Formula & Space group & Theory & Density [g/cm³] \\
\hline
RbV$_{2}$Br$_{7}$ & No. 141 & r²SCAN+U+rVV10 & 4.39 \\